Relaxed structures from a DFT study of the reaction MoH2Cp2* → MoH2(cyclo[CCHCHCHCH])(Cp)* + H* on Si-terminated tetragonal MoSi2(112) precovered with 4.8 I per nm²

They can include metastable forms and reference structures, such as a clean host or a free molecule. Learned potentials proposed many of the starting structures, and made any amorphous part.

A slab (I8Mo32Si80), relaxed in rev-vdW-DF2 with the first 64 atoms held:
120
Lattice="12.8556 0 0 -0.0108 12.8556 0 0 0 27.5" pbc="T T F"
Si 0.033 0.033 6
Si 6.461 0.033 6
Si 3.244 3.247 6
Si 9.672 3.247 6
Si 0.028 6.461 6
Si 6.456 6.461 6
Si 3.239 9.675 6
Si 9.667 9.675 6
Si 4.03 0.817 6.673
Si 10.458 0.817 6.673
Si 0.814 4.031 6.673
Si 7.242 4.031 6.673
Si 4.025 7.245 6.673
Si 10.453 7.245 6.673
Si 0.808 10.459 6.673
Si 7.236 10.459 6.673
Mo 1.63 1.631 7.321
Mo 8.058 1.631 7.321
Mo 4.841 4.845 7.321
Mo 11.269 4.845 7.321
Mo 1.624 8.059 7.321
Mo 8.052 8.059 7.321
Mo 4.836 11.273 7.321
Mo 11.263 11.273 7.321
Si 5.657 2.445 7.968
Si 12.085 2.445 7.968
Si 2.44 5.659 7.968
Si 8.868 5.659 7.968
Si 5.652 8.873 7.968
Si 12.079 8.873 7.968
Si 2.435 12.087 7.968
Si 8.863 12.087 7.968
Si 0.015 0.015 8.641
Si 6.443 0.015 8.641
Si 3.226 3.229 8.641
Si 9.654 3.229 8.641
Si 0.01 6.443 8.641
Si 6.438 6.443 8.641
Si 3.221 9.657 8.641
Si 9.649 9.657 8.641
Mo 4.042 0.829 9.289
Mo 10.47 0.829 9.289
Mo 0.826 4.043 9.289
Mo 7.253 4.043 9.289
Mo 4.037 7.257 9.289
Mo 10.465 7.257 9.289
Mo 0.82 10.471 9.289
Mo 7.248 10.471 9.289
Si 1.642 1.643 9.937
Si 8.069 1.643 9.937
Si 4.853 4.857 9.937
Si 11.281 4.857 9.937
Si 1.636 8.071 9.937
Si 8.064 8.071 9.937
Si 4.847 11.285 9.937
Si 11.275 11.285 9.937
Si 5.639 2.427 10.609
Si 12.066 2.427 10.609
Si 2.422 5.641 10.609
Si 8.85 5.641 10.609
Si 5.633 8.855 10.609
Si 12.061 8.855 10.609
Si 2.417 12.069 10.609
Si 8.845 12.069 10.609
Mo 6.443 0.024 11.244
Mo 6.441 6.441 11.243
Mo 9.645 9.656 11.249
Mo 0.02 0.021 11.261
Mo 3.234 3.225 11.274
Mo 9.655 3.236 11.254
Mo 0.02 6.438 11.282
Mo 3.221 9.653 11.257
Si 7.222 4.033 11.849
Si 4.038 0.807 11.868
Si 10.443 0.814 11.858
Si 4.013 7.238 11.874
Si 10.444 7.233 11.857
Si 0.811 10.45 11.864
Si 7.23 10.455 11.854
Si 0.82 4.043 11.976
Si 1.651 1.564 12.593
Si 8.069 1.623 12.722
Si 11.249 4.8 12.748
Si 4.854 4.86 12.735
Si 8.047 8.068 12.698
Si 4.852 11.274 12.749
Si 11.263 11.29 12.744
Si 1.629 8.071 12.77
Mo 12.049 2.369 13.14
Mo 8.826 5.63 13.145
Mo 5.639 8.851 13.127
Mo 12.032 8.888 13.115
Mo 2.416 12.041 13.142
Mo 8.827 12.053 13.124
Mo 5.609 2.399 13.18
Mo 2.476 5.65 13.179
Si 6.512 0.007 13.837
Si 6.515 6.467 13.832
Si 12.611 6.595 13.801
Si 9.664 9.71 13.839
Si 0.068 0 13.862
Si 9.726 3.204 13.863
Si 3.269 3.25 13.865
Si 3.284 9.653 13.854
Si 7.31 3.856 14.305
Si 4.163 0.537 14.485
Si 10.488 0.64 14.451
Si 4.217 7.061 14.466
Si 10.219 7.367 14.466
Si 0.812 10.354 14.463
Si 7.217 10.365 14.471
Si 1.026 2.872 14.716
I 1.115 5.773 15.768
I 4.613 0.379 16.946
I 10.226 0.613 16.931
I 4.46 7 16.977
I 10.262 7.158 16.958
I 7.351 10.222 16.953
I 0.844 10.272 16.963
I 1.15 2.112 17.089
